Computed values

- Ba₂O₆ScU (space group Fm-3m, cubic): r2SCAN+U calculated smallest valence-to-conduction band separation at the same k-point 2.81 eV, calculated Eg^SOC 2.55 eV
- Ca5Au6Zn (space group Immm): DFT (r2SCAN) resistivity–mean free path product along the worst axis 19.5 ×10⁻¹⁶ Ω m²
- BaPb (space group Cmcm, orthorhombic): DFT (r2SCAN) electronic density of states N(EF) with SO coupling 0.30 per eV per atom
- Au₃La₄Ru (space group Pm, monoclinic): DFT (r2SCAN) formation energy -0.75 eV/atom
- Ag3Zn5 (space group Cmmm): DFT (r2SCAN) mean Bader charge on silver atoms -0.31 e, mean Bader charge on zinc atoms 0.19 e
- AsPRh₄ (space group P4/mmm, tetragonal): DFT (r2SCAN) mean Bader basin volume V_Bader of Rh 15.7 Å^3, mean Bader basin volume V_Bader of As 13.1 Å^3, mean Bader basin volume V_Bader of P 11.9 Å^3
- Cd₂HgS₃ (space group Cc, monoclinic): r2SCAN+rVV10 C11 88.2 GPa, C12 52.1 GPa, C13 47.2 GPa, C22 88.3 GPa, C23 47.3 GPa, C33 94.0 GPa
- LiBF₄·H₂O (space group Pnna, orthorhombic): DFT (r2SCAN) Vzz at the B nucleus -0.071 ×10²¹ V/m², ηQ(B) 0.98, modulus of the boron nuclear quadrupole coupling e²Qq/h 0.070 MHz, maximum boron nuclear quadrupole resonance (NQR) frequency 0.040 MHz, Vzz at the O nucleus -14.5 ×10²¹ V/m², ηQ(O) 0.81
- HoK₂LaS₄ (space group P2/m, monoclinic): r2SCAN+rVV10 shifted to the HSE06 gap (remark: 4f levels left out) direct-transition absorption onset at α = 1 × 10⁴ cm⁻¹ 3.63 eV, calculated excess of the optical onset over the energy gap 0.35 eV, direct-transition absorption onset at α = 10 × 10⁴ cm⁻¹ 3.89 eV, α_dir(589 nm) 0.00 per μm, ideal solar cell efficiency η (thickness L = 0.5 μm, direct absorption) 0.8 %
- Cu₂O₄Sm (space group C2/c, monoclinic): DFT (r2SCAN) ΔE to next VB (same spin) 0.76 eV
- AgCaSe₄U (space group Imma, orthorhombic): r2SCAN+rVV10 abs(m_spin) on U (SOC) 1.24 μ_B
- CoNiP (space group P4/nmm, tetragonal): DFT (r2SCAN) number of electrons in occupied 3d states per Co atom 8.0, occupied Co 3d band center relative to the Fermi level -1.83 eV, number of electrons in occupied 3d states per Ni atom 8.8, occupied Ni 3d band center relative to the Fermi level -2.83 eV, number of electrons in occupied 3p states per P atom 3.7, occupied P 3p band center relative to the Fermi level -5.87 eV
- Na2HfSe3 (space group C2/m): hybrid DFT (HSE06) calculated E_gap 2.42 eV
- Ni₁₄PdPt (space group Amm2, orthorhombic): DFT (r2SCAN) average volume per atom 11.3 A^3/atom
- C₁₆H₁₄Br₂CuN₂O₄ (space group C2/c, monoclinic): r2SCAN+rVV10 calculated E_gap 1.26 eV
- CuInPt₂ (space group P4/mmm, tetragonal): DFT (r2SCAN) bare intraband plasma frequency ħω_p 5.22 eV, unscreened plasma energy (minimum over polarisation directions) 4.63 eV, plasmonic quality factor −ε1/ε2 at 633 nm 0.26, solar-weighted absorptance of an optically thick sample 36 %, visible light transmittance of a 10 nm film 25 %, width of the hyperbolic frequency range 0.00 eV
- Ir₃ScZr₂ (space group P4/mmm, tetragonal): DFT (r2SCAN) (remark: metallic, and in good metals electrons carry most of the heat) Pugh's ratio B/G 3.69, longitudinal speed of sound 4.51 km/s, transverse sound velocity 2.01 km/s, average sound speed v_avg 2.27 km/s, θ_Debye 260 K, minimum phonon thermal conductivity 0.70 W/(m K)
- BiO₉Pu₂Rb₃ (space group P3m1, trigonal): r2SCAN shifted to the HSE06 gap static refractive index n(0) 2.39, optical permittivity ε_opt 5.72, refractive index at 589 nm 2.65, long-wavelength Δn 0.004, birefringence (λ = 589 nm) 0.019, direct-transition absorption onset at α = 1 × 10⁴ cm⁻¹ 2.36 eV
- LaTiSbO6 (space group Pna21): DFT (r2SCAN) electron effective mass me* along the c direction 1.3 mₑ, effective electron mass in the b direction 1.5 mₑ, electron effective mass along a 1.9 mₑ
- C₁₄H₁₀O₂N₂Cl₂ (space group P-1, triclinic): hybrid DFT (HSE06) calculated E_gap 3.99 eV
- Cu(PF6)F (space group Imma): DFT (r2SCAN) average volume per atom 12.9 A^3/atom
- TbBiBr6 (space group C2): r2SCAN+rVV10 number of electrons in occupied 5d states per Tb atom 1.7, number of electrons in occupied 6s states per Bi atom 2.0, normalized first moment of the occupied Bi 6s projected density of states about the VBM -9.19 eV, number of electrons in occupied 6p states per Bi atom 2.0, number of electrons in occupied 4p states per Br atom 5.3, normalized first moment of the occupied Br 4p projected density of states about the VBM -1.44 eV
- FeInO₅Sr₂ (space group Cmc2₁, orthorhombic): hybrid DFT (HSE06) highest Fe on-site moment magnitude within atom-centered spheres 3.76 μ_B, highest O on-site moment magnitude within atom-centered spheres 0.21 μ_B
- Cl₃CoTl (space group Pbca, orthorhombic): r2SCAN+U hole effective mass along b 2.1 mₑ, a-axis hole effective mass 4.3 mₑ, c-axis hole effective mass 14 mₑ
- La2Pt4Sn3Bi (space group P-4m2): DFT (r2SCAN) R(450 nm) 39 %, R(550 nm) 51 %, R(633 nm) 53 %, R(650 nm) 55 %
- BaLi₂S₂ (space group I4/mmm, tetragonal): r2SCAN shifted to the HSE06 gap static refractive index n(0) 2.14, optical permittivity ε_opt 4.56, refractive index at 589 nm 2.22, long-wavelength Δn 0.005, birefringence (λ = 589 nm) 0.010, reciprocal dispersive power 18
- GaHf₄Rh (space group I422, tetragonal): DFT (r2SCAN) Vzz at the Ga nucleus 5.25 ×10²¹ V/m², ηQ(Ga) 0.00, modulus of the gallium nuclear quadrupole coupling e²Qq/h 21.7 MHz, maximum gallium nuclear quadrupole resonance (NQR) frequency 10.9 MHz
- Br₇InMg₂Rb₂ (space group I4/mmm, tetragonal): r2SCAN+rVV10 hole effective mass mh* in the (001) plane 1.6 mₑ
- La₃Pt₂Ru (space group P4/mmm, tetragonal): DFT (r2SCAN) small-sphere absorption in water over the 400–700 nm range 15 μm²/μm³, small-sphere absorption in water over the 700–1350 nm range 5.7 μm²/μm³
- AuIn₂Ti₃ (space group P4/mmm, tetragonal): DFT (r2SCAN) net spin moment 0.14 Bohr magnetons per atom
- L21 Cu₂GdIn: DFT (r2SCAN) real part of the dielectric function at 633 nm -7.8, absorptive part ε2 of the complex permittivity for 633 nm light 23
- Y6Fe2Sn (space group Immm): DFT (r2SCAN) resistivity–mean free path product along the worst axis 63.1 ×10⁻¹⁶ Ω m², current spin polarisation P 17 %